Simulation summary

formula, symmetry, case, method, remark, result
LaSb2, P4/nmm, -, HSEsol, -, average volume per atom 29.3 Å³/atom
C1 In1 Ti2, R3m, -, N12, -, DOS near E_F (about ±0.2 eV) 0.364 states/eV per atom; average Fermi velocity 3.905 10⁵ m/s
Al1 Mn1 Ru1 Ti1, F-43m, spins parallel, DFT (r2SCAN), -, largest on-site spin moment 2.638 μB
YNiIn, P-62m, -, SevenNet-l3i5 (machine-learned potential), -, average volume per atom 20.4 Å³/atom
As7 Bi1 S12, Pm, -, r²SCAN+D3(BJ), -, shortest bond length from As to its first coordination sphere 2.250 Å; largest As–ligand distance in the first coordination shell 2.675 Å
Al7PAs2Sb4, R3m, -, PET-MAD-S 1.6 (machine-learned potential), -, average volume per atom 26.2 Å³/atom
NbIr2Co, P4/mmm, -, DFT (r2SCAN), without LO-TO splitting, highest Γ-point phonon frequency 209 cm⁻¹
Ru, -, -, DFT (r2SCAN), -, lowest zone-center optical phonon frequency (negative if imaginary) 198.1 cm⁻¹
Co3 Ni8, C2/m, -, optB88-vdW, doubtful: it includes the strain energy of another functional's geometry, formation energy 0.01 eV/atom
Ni1 Ru2 W3, P4/mmm, -, DFT (r2SCAN), -, bulk modulus 304 GPa
Al2 Ba3 Ga1 Ir3 Sr3, Cm, "+1.6% uniaxial strain along [010], other dimensions held", r²SCAN+D3(BJ)-ATM+SOC, -, DOS near E_F (about ±0.4 eV) 0.771 states/eV per atom
Bi1 H1 Rb1 Y1, R3m, on the lattice of RbInBiH, DFT-PBEsol, doubtful, conduction-band effective mass 1.91 m₀
Ag1 Cu2 Pt1, P2/m, -, optB86b-vdW, -, formation energy -0.01 eV/atom
C4H3Cl2NS, P21/c, at 3 GPa, RS-DDH, -, calculated energy band gap 5.09 eV
Al1 In1 Se2, R3m, -, RPA@r²SCAN, -, formation energy -0.79 eV/atom
La2 Ni9 Sc1, R-3m, -, SevenNet-0 (machine-learned potential), -, formation energy -0.33 eV/atom